compound  functional  remark  Φm,vac (separated metal slab) [eV]  ideal work of separation with unrelaxed surfaces [J/m^2]
Ta3Be on amorphous HfO2  r²SCAN  a learned potential made the glass  4.061  3.406
antimony–alumina interface  r²SCAN  a learned potential made the glass  4.318  0.260
Ru3Ni–hafnium oxide interface  r²SCAN  a learned potential made the glass  4.494  2.004
Be3Zr–zirconia interface  r²SCAN  a learned potential made the glass  3.794  3.535